Computed values

formula; space group; system; method; remark; result; experimental value
Co2Al3; I4/mmm; -; r2SCAN meta-GGA; -; volume per atom 12 A^3/atom; -
RhWO4 (rhodium tungsten oxide); Cmmm; -; r²SCAN+U with the gap of HSE06, with independent particles; -; "film extinction coefficient at 365 nm 1.15; film RI at 365 nm 3.64"; -
TiZrHf2HgCaSr2O12; P1; -; r2SCAN meta-GGA; -; net magnetic moment μ 0.0 μ_B/atom; -
Zn2AsBr; I-42d; -; r²SCAN+rVV10; -; "G 17 GPa; elastic modulus (E) 45 GPa"; -
FeZnCa2Si4O12; C2; -; r²SCAN+U; -; bulk modulus B0 117 GPa; -
ordered W0.5Mo0.5SeS; P-6m2; temperature: 300; Boltzmann equation in r²SCAN+rVV10; relaxed again to a volume 9% larger than its try's; "average lattice thermal conductivity at 300 K from the Boltzmann transport equation with r2SCAN 59.15 W/m-K; smallest principal value of the lattice thermal conductivity tensor at 300 K from r²SCAN with van der Waals interactions 2.60 W/m-K; κL,max/κL,min at 300 K (r2SCAN, BTE) 33.66; mean relative phonon linewidth at 300 K (dispersion-corrected r2SCAN) 0.2 %; fraction of the phonon thermal conductivity carried by interband tunneling at 300 K (r2SCAN BTE) 0.05 %"; -
beta-Ga2O3; C2/m; -; r²SCAN, Reuss's bound at 300 K; -; Reuss bulk modulus KR at 300 K (r2SCAN) 176.3 GPa; bulk modulus 185 GPa (β, single crystal)
Li2ThWN4 (lithium thorium tungsten nitride); Pc; -; r²SCAN, of the electrons alone, at long wavelengths; -; "linear birefringence 0.193; refractive index 2.408"; -